First-principles data

Task: estimate the PBEsol on HSE06 geometries result for a Mn_Hf center in monoclinic HfO2 (charge +2, spin 5/2, about C1 symmetry, nucleus: Hf with 7 O at 2.02 to 2.29 Å, 3.89 Å from the atom with the most spin).
Answer: integrated spin magnetization in the atom's Voronoi volume -0.015 electrons

Q: What does PBEsol on HSE06 geometries give for a vanadium interstitial defect in Si-I (charge +1, spin 2, about D2d symmetry, nucleus: Si with 4 Si at 2.35 to 2.41 Å and 1 V at 2.74 Å, 2.74 Å from the atom with the most spin, mean of 4 alike) (remark: the ground state is unsure; not a gapped ground state in this method)?
A: The integrated spin magnetization in the atom's Voronoi volume is 0.090 electrons.

Task: estimate the r2SCAN on HSE06 geometries result for the H_i–C_N center in beta-Si3N4 (charge -1, spin 1/2, on the N site with 3 Si at a mean 1.74 Å, about Cs symmetry, nucleus: Si with 4 N at 1.73 to 1.84 Å, with the most spin, mean of 2 alike) (remark: this charge is never the stable one).
Answer: integrated spin magnetization in the atom's Voronoi volume 0.219 electrons

Task: estimate the DFT-HSE06 result for a Fe_i center in 4H-SiC (4H polytype, charge 0, spin 1, about C3v symmetry, nucleus: Si with 4 C at 1.81 to 1.89 Å, 3.86 Å from the atom with the most spin, mean of 3 alike).
Answer: integrated spin magnetization in the atom's Voronoi volume 0.001 electrons, s contribution to the site's PAW-sphere spin magnetisation 0.003 electrons, l = 1 component of the spin population in the atom's PAW sphere 0.003 electrons and d-orbital spin population in the atom's PAW sphere -0.001 electrons